| Compound | Space group | Case | Theory | Remark | Result |
|---|---|---|---|---|---|
| ZrO2 in the polar orthorhombic phase (space group Pca2_1, No. 29) with uncompensated V_O on 3.12% of O sites | - | relaxed lattice, Zr32O62 simulation cell | r2SCAN | not checked against measurements | cell length a 5.282 Å; cell length b 5.074 Å; lattice constant c 5.079 Å |
| chlorine-doped 2H-MoSe2 (P63/mmc) at a doping concentration of 2.0×10²¹ cm⁻³ (6.25% of Se sites) | - | layered bulk, periodic dopants (q = 0), undoped r2SCAN+rVV10 cell, w/o SOC | TASK on r2SCAN+rVV10 geometries | not checked against measurements; its carriers are neither clearly free nor bound; the conduction band edge is ill-defined | ΔE on doping (lowest sublevel of the split CB edge, majority spin) -0.619 eV; spectral weight carried by the lowest component of the split majority-spin conduction band edge 13 %; shift ΔE of the second-lowest CBM-derived majority-spin level upon doping -0.163 eV; spectral weight of the second-lowest level into which the conduction band edge splits (majority spin) 53 %; shift on doping of the third-lowest level into which the conduction band edge splits (majority spin) 0.066 eV; spectral weight of the third-lowest level into which the conduction band edge splits (majority spin) 13 % |
| amorphous Al2O3 with 7.2 OH per nm² | - | reaction WOCl4 → WOCl3* + Cl* (with one of the surface's O pulled off it and onto the W in the product's settled form), 1.11 nm² cell | r2SCAN+rVV10 | this method missed its lab check on barriers; a higher saddle may lie on the way; one patch of a glass that a learned potential made; other bonds change too; the slab has a lower form | transition-state energy relative to the separated reactants -1.16 eV |
| diamond cubic Si | - | Se on a lattice site, charge state +2, free-carrier scattering neglected, defect concentration 1 × 10²⁰ cm⁻³ | PBEsol (partly with r2SCAN force constants) + T-matrix and Boltzmann transport | the same calculation in r2SCAN missed its lab check on dopants that give free carriers; from a small supercell, whose images affect the defect strongly | mean phonon scattering rate at 1 THz due solely to defect-induced IFC changes 0.029 ns⁻¹; mean phonon scattering rate at 1.5 THz due solely to defect-induced IFC changes 0.16 ns⁻¹; mean phonon scattering rate at 2 THz due solely to defect-induced IFC changes 0.60 ns⁻¹; mean phonon scattering rate at 3 THz due solely to defect-induced IFC changes 11 ns⁻¹; mean phonon scattering rate at 4 THz due solely to defect-induced IFC changes 51 ns⁻¹; mean phonon scattering rate at 6 THz due solely to defect-induced IFC changes 21 ns⁻¹ |
| gas-phase dissociative electron attachment e⁻ + AlMe2Cl → AlMe2 + Cl⁻ | - | - | PBE0-D3(BJ)//ωB97X-D3(BJ) | not checked against measurements | thermochemical threshold at 0 K 1.63 eV |
| B2 NiAl | No. 221 | substitutional vanadium impurity at the Al site | r2SCAN | not checked against measurements | principal value of the isotropic elastic dipole tensor, P (positive = expansive) 1.1 eV |
| cubic rocksalt (B1) GaN with 33.3% scandium substitution on the cation sublattice | - | relaxed lattice parameters and positions (zero stress), one Ga32Sc16N48 SQS, no configurational averaging | HSE06 on r2SCAN+rVV10 geometries | this method missed its lab check | calculated E_gap (counting any defect levels) 3.05 eV |
| polar orthorhombic (Pca21) Hf0.5Zr0.5O2 with Ce on 6.25% of the cation sites | - | (001) film at 0% biaxial strain, one quasi-random Hf15Zr15Ce2O64 cell, uniform polarization reversal with the polar and spacer layers swapping roles | PBEsol | the same calculation in r2SCAN+rVV10 missed its lab check; real films switch at far lower fields | homogeneous-switching coercive field from the path's steepest slope, forward 12.0 MV/cm; E_c,int from the path's maximum slope, backward direction 11.9 MV/cm |
| Si2ON2 | Cmc21 | Pb on Si's site | G0W0 from r2SCAN + r2SCAN relaxation energies | spin-orbit coupling matters here, and is left out; a charge may not be stable; an unsure finite-size correction; the carriers may be the host's own; the host's gap may be too narrow; not converged with the cell's size; not checked against measurements | transition level ε(4-/2-) measured from the VBM 7.17 eV |
| the gas-phase dissociative electron attachment e⁻ + SbH3 → SbH2⁻ + H | - | - | CCSD(T)//ωB97X-D3(BJ) | not checked against measurements | thermochemical threshold at 0 K 1.44 eV |
| CC(O)CCO* dissociation to 2 CCO* on Mo(321) | - | - | RPBE//rev-vdW-DF2 | - | E_a from the adsorbed reactant 0.92 eV |
| amorphous SiO2 with 4.1 OH/nm² | - | reaction O-[C4H12NSi]* + Hf(MeCp)2Me(OMe) → O-Hf(MeCp)2(OMe)* + [C4H12NSi]Me (Hf(MeCp)2Me(OMe) = methoxo(methyl)bis(methylcyclopentadienyl)hafnium) at a full inhibitor layer of bis(dimethylamino)dimethylsilane (bound by SiMe2(NMe2)2 + H* → SiC4H12N* + C2H7N; 2.1 per nm²), surface cell area 1.45 nm², p = 10 Pa | transition-state theory on HSE06-D3(BJ)//r2SCAN+rVV10 | not checked against measurements; a higher saddle may lie on the way; an unconfirmed saddle; one patch of a glass that a learned potential made; the slab has a lower form; with estimated vibrations | log10 of the rate constant from the adsorbed state in s⁻¹ at 250 °C -16.2 |
| gas-phase electron-impact dissociative ionization CrO2F2 + e⁻ → O⁺ + CrOF2 + 2e⁻ | - | - | CCSD(T)//ωB97X-D3(BJ) | not checked against measurements; some of this molecule's thresholds have a large triples correction | thermochemical threshold at 0 K 17.98 eV |
| gaseous CoO(OH) | - | name: hydroxooxocobalt | r2SCAN-D4//ωB97X-D3(BJ) | not checked against measurements; a ground state's spin is unsure | adiabatic ionization potential 10.29 eV |
| gas-phase reaction SiH3Cl + NH3 → SiH3(NH2) + HCl | - | - | transition-state theory on ωB97M-V//PBE0-D3(BJ) | not checked against measurements; the barrier from the reactants' complex may be much higher | log10 k_eff (s⁻¹) per molecule at 100 Pa co-reactant pressure and 200 °C -3.6; log10 k_eff (s⁻¹) per molecule at 100 Pa co-reactant pressure and 300 °C -2.5; log10 k_eff (s⁻¹) per molecule at 100 Pa co-reactant pressure and 400 °C -1.7 |
| Ru | No. 194 | migration of the N interstitial, parallel to [001] (fastest direction), N2 pressure of 1 bar, dilute-solution approximation, ignoring compound precipitation | RPBE + harmonic transition-state theory on rescaled r2SCAN geometries and vibrations | the same calculation in r2SCAN missed its lab check on diffusivities | log10 P (permeability in atoms/m/s, T = 100 °C) -23.0; log10 P (permeability in atoms/m/s, T = 400 °C) -4.8; log10 P (permeability in atoms/m/s, T = 800 °C) 3.7 |